Relaxed structures from a DFT study of the reaction CH3CH2I* → C2H5* + I* on Ir(111) precovered with 2.9 CH2CHCH2 per nm²

They can include metastable forms and reference structures, such as a clean host or a free molecule. Learned potentials proposed many of the starting structures, and made any amorphous part.

A slab (C9H15Ir96), relaxed in rev-vdW-DF2 with the first 64 atoms held:
120
Lattice="10.9144 0 0 -5.4572 9.4522 0 0 0 30" pbc="T T F"
Ir 1.364 0.788 6
Ir 4.093 0.788 6
Ir 6.822 0.788 6
Ir 9.55 0.788 6
Ir 0 3.151 6
Ir 2.729 3.151 6
Ir 5.457 3.151 6
Ir 8.186 3.151 6
Ir -1.364 5.514 6
Ir 1.364 5.514 6
Ir 4.093 5.514 6
Ir 6.822 5.514 6
Ir -2.729 7.877 6
Ir 0 7.877 6
Ir 2.729 7.877 6
Ir 5.457 7.877 6
Ir 0 0 8.228
Ir 2.729 0 8.228
Ir 5.457 0 8.228
Ir 8.186 0 8.228
Ir -1.364 2.363 8.228
Ir 1.364 2.363 8.228
Ir 4.093 2.363 8.228
Ir 6.822 2.363 8.228
Ir -2.729 4.726 8.228
Ir 0 4.726 8.228
Ir 2.729 4.726 8.228
Ir 5.457 4.726 8.228
Ir -4.093 7.089 8.228
Ir -1.364 7.089 8.228
Ir 1.364 7.089 8.228
Ir 4.093 7.089 8.228
Ir 0 1.575 10.456
Ir 2.729 1.575 10.456
Ir 5.457 1.575 10.456
Ir 8.186 1.575 10.456
Ir -1.364 3.938 10.456
Ir 1.364 3.938 10.456
Ir 4.093 3.938 10.456
Ir 6.822 3.938 10.456
Ir -2.729 6.301 10.456
Ir 0 6.301 10.456
Ir 2.729 6.301 10.456
Ir 5.457 6.301 10.456
Ir -4.093 8.665 10.456
Ir -1.364 8.665 10.456
Ir 1.364 8.665 10.456
Ir 4.093 8.665 10.456
Ir 1.364 0.788 12.684
Ir 4.093 0.788 12.684
Ir 6.822 0.788 12.684
Ir 9.55 0.788 12.684
Ir 0 3.151 12.684
Ir 2.729 3.151 12.684
Ir 5.457 3.151 12.684
Ir 8.186 3.151 12.684
Ir -1.364 5.514 12.684
Ir 1.364 5.514 12.684
Ir 4.093 5.514 12.684
Ir 6.822 5.514 12.684
Ir -2.729 7.877 12.684
Ir 0 7.877 12.684
Ir 2.729 7.877 12.684
Ir 5.457 7.877 12.684
Ir 8.192 0.002 14.913
Ir 1.375 2.357 14.906
Ir 4.12 2.356 14.89
Ir 6.834 2.363 14.934
Ir 9.544 2.364 14.899
Ir -2.728 4.726 14.929
Ir -0.004 4.731 14.899
Ir 2.74 4.734 14.9
Ir 5.471 4.729 14.905
Ir -1.358 7.078 14.934
Ir 1.366 7.083 14.913
Ir 4.095 7.088 14.929
Ir 6.826 7.076 14.905
Ir -2.709 9.432 14.89
Ir 0.018 9.442 14.916
Ir 5.456 9.438 14.9
Ir 4.079 3.899 17.033
Ir 1.405 8.64 17.04
Ir -4.066 8.696 17.032
Ir 0.023 1.591 17.067
Ir 2.755 1.559 17.072
Ir -1.345 3.927 17.063
Ir 1.362 3.91 17.067
Ir 8.221 1.549 17.163
Ir 5.47 1.573 17.196
Ir 6.799 3.955 17.156
Ir -2.755 6.312 17.156
Ir 0.04 6.284 17.162
Ir 2.734 6.253 17.156
Ir 5.449 6.306 17.155
Ir -1.356 8.654 17.196
Ir 4.137 8.683 17.157
C 7.608 1.348 19.196
C 6.288 2.035 19.183
C 6.422 3.521 19.209
C 3.373 6.074 19.185
C 4.715 6.73 19.158
C -2.567 6.853 19.209
C -0.093 6.911 19.197
C -1.348 7.712 19.183
C 4.615 8.22 19.185
H 7.538 0.292 19.496
H 3.399 5.022 19.507
H 0.786 7.499 19.499
H 5.541 8.722 19.504
H 5.521 4.035 19.567
H -3.462 7.373 19.571
H 5.498 1.602 19.821
H 8.389 1.858 19.786
H 7.31 3.877 19.757
H -2.429 5.904 19.755
H -0.145 5.979 19.785
H 5.494 6.278 19.798
H 2.62 6.618 19.78
H -1.367 8.612 19.822
H 3.77 8.602 19.782
